Computed values

When an Ir substitutional on Zr in monoclinic ZrO2 (charge -2, spin 1/2, about C1 symmetry, nucleus: O with 1 Ir at 1.99 Å and 3 Zr at 2.12 to 2.28 Å, 1.99 Å from the atom with the most spin) is calculated with DD-PBE0 on HSE06 geometries (remark: this charge is never the stable one), the isotropic ¹⁷O hyperfine coupling a is -4.10 MHz, the axial ¹⁷O hyperfine coupling b (A∥ = a + 2b) is -9.83 MHz, the quadrupole coupling eQVzz/h of ¹⁷O is -2.53 MHz and the net spin on the atom (in its Voronoi cell) is 0.065 electrons.

We ran harmonic transition-state theory on rev-vdW-DF2 on the bond-breaking step Rh(CH2CHCH2)3* → Rh(CH2CHCH2)2(CH2CHCH)* + hydrogen adatom on rhodium (211) with a preadsorbed CH2CHCH2 density of 2.2 nm⁻² (A = 1.78 nm²) (remark: this method missed its lab check on clean surfaces' barriers; may be too fast, as any rise to the separated fragments isn't counted) and found that its log10 of the forward rate constant in s⁻¹ (200 °C) is 10.8, its log10 of the forward rate constant in s⁻¹ (300 °C) is 11.2, its log10 of the forward rate constant in s⁻¹ (400 °C) is 11.5 and its log10 of the reaction probability per collision from the gas (300 °C, if the layer doesn't block it) is 0.0.

We ran CCSD(T)//ωB97X-D3(BJ) on the gas-phase dissociative ionization e⁻ + SeMe(NEt2) → Se(NEt2)⁺ + CH3 + 2 e⁻ (remark: not checked against measurements) and found that its thermochemical threshold energy at 0 K is 9.60 eV.

We ran CCSD(T)//ωB97X-D3(BJ) on the gas-phase ion-pair formation e⁻ + PMe2(OiPr) → PMe(OiPr)⁺ + CH3⁻ + e⁻ (remark: not checked against measurements) and found that its thermochemical threshold energy at 0 K is 9.87 eV.

When an O atom (bonded to H and C, and to Ti of the surface; donating an H bond to O) of intact adsorbed iPrOH on bare TiO2 anatase (101) surface (adsorbed at a surface density of 0.86 × 10¹⁴ per cm²) is calculated with r2SCAN ΔSCF on r2SCAN+rVV10 geometries (remark: not checked against measurements), the core-level O 1s binding-energy shift (relative to O bonded to H and C in gaseous iPrOH) is 0.16 eV, the initial-state part of the O 1s shift (relative to O bonded to H and C in gaseous iPrOH) is 2.02 eV and the final-state (screening) part of the O 1s shift (relative to O bonded to H and C in gaseous iPrOH) is -1.86 eV.

When the recoil ejection of F from the surface of m-HfO2(001), bare and reconstructed, then with O replaced by 2 F at 5.7 per nm² (outward normal impulse on an outermost fluorine atom bound to 1 surface hafnium atom, 1.06 nm² simulation cell at 0 K) is calculated with r2SCAN molecular dynamics (remark: not checked against measurements; the fragment may still share charge with the slab where its flight was stopped), the outward kinetic energy left to the F once it has escaped (estimated after a recoil of 8.017 eV) is 0.20 eV.

We ran PBEsol on HSE06 geometries on a defect pair of a C substitutional on Si and a Ti substitutional on Si in beta-Si3N4 in P6_3/m, #176 (charge +1, spin 1/2, about C1 symmetry, nucleus: N with 2 Si at 1.72 Å, with the most spin) and found that its isotropic ¹⁴N hyperfine coupling a is 17.0 MHz, its axial ¹⁴N hyperfine coupling b (A∥ = a + 2b) is 30.9 MHz, its quadrupole coupling eQVzz/h of ¹⁴N is 4.18 MHz and its net spin on the atom (in its Voronoi cell) is 0.653 electrons.

When one impact of a neutral 50 eV Ar atom on (0001) surface of α-quartz SiO2 with 9.7 geminal silanols per nm², after 6.3 OH/nm² have been substituted by Cl (perpendicular incidence, aimed 0.1 Å off the highest Si atom, path 1.97 Å from Cl (2.7 Å above the top) and 1.32 Å from H (1.7 Å above the top), substrate at 0 K) is calculated with r2SCAN molecular dynamics (remark: not checked against measurements; one trajectory, not a mean), the exit angle of the HCl (loose before the impact) ejected from the front (from the normal) is 73 degrees, the exit angle of the reflected Ar (from the normal) is 21 degrees and the scattering angle of the reflected Ar (from its incident direction) is 159 degrees.

When SiH3N(CH3)2 adsorbed on Si-terminated NbSi2(10-12) precovered with 9.1 Cl per nm² (A = 1.53 nm²) is calculated with RPBE//rev-vdW-DF2 (remark: the same calculation in rev-vdW-DF2 missed its lab check on clean surfaces; the surface itself rearranges; an adsorbed state may be short-lived; the layer has a lower arrangement that the search missed; the search may have missed a lower arrangement of the layer; may include a further rebuilding of the surface), the adsorption energy (negative if bound) is 0.30 eV.

We ran r2SCAN + T-matrix and Boltzmann transport on a Ru substitutional on Ga in zinc blende GaP in F-43m, #216 (q = +1, n_def = 1 × 10²⁰ cm⁻³, no scattering by free carriers) (remark: this method missed its lab check on dopants that give free carriers; the defect's scattering is probably a little low) and found that its mean phonon-defect scattering rate (0.5 THz) is 0.0030 ns⁻¹, its mean phonon-defect scattering rate (1 THz) is 0.039 ns⁻¹, its mean phonon-defect scattering rate (1.5 THz) is 0.18 ns⁻¹, its mean phonon-defect scattering rate (2 THz) is 1.0 ns⁻¹ and its mean phonon-defect scattering rate (3 THz) is 12 ns⁻¹.

We ran LC-ωPBE-D3(BJ)/SMD//B3LYP-D4 on the aqueous cleavage of the Ge-Ge bond of GeH2(GeH3)-GeH3 (a cluster model of germanium) by HF2⁻ (1 further explicit water, etchant at 1 mol/L, direct path with no adduct) (remark: this method missed its lab check; with so few waters the separated reactants lie too high, so the etchant seems too reactive) and found that its Gibbs energy of the reactant complex relative to the separated reactants (25 °C) is 31.7 kJ/mol, its Gibbs energy of the transition state relative to the separated reactants (2 Ge-F bonds form, Ge-Ge breaks and H transfer, 25 °C) is 160.3 kJ/mol and its Gibbs energy of the product complex relative to the separated reactants (25 °C) is 46.4 kJ/mol.

When a defect pair of a La substitutional on Al and a Mg substitutional on Al in alpha-Al2O3 in R-3c, #167 (charge 0, spin 1/2, about C1 symmetry, nucleus: Al with 6 O at 1.85 to 1.97 Å, 1.86 Å from the atom with the most spin) is calculated with HSE06 (remark: the isotropic part lacks core polarization), the principal ²⁷Al hyperfine value (smallest in size) is -10.2 MHz, the principal ²⁷Al hyperfine value (middle in size) is -12.0 MHz and the principal ²⁷Al hyperfine value (largest in size) is -12.8 MHz.